Calculated properties

- NbPdS2 in R-3m: DFT (r2SCAN) (remark: doubtful) ħω_p,c 1.902 eV, c-axis resistivity scaling figure of merit (ρ_0λ) 67.15 10⁻¹⁶ Ω m²
- Nb3Se2Te4 in P3m1: r2SCAN+rVV10 DOS within ~0.2 eV of E_F 0.997 states/eV per atom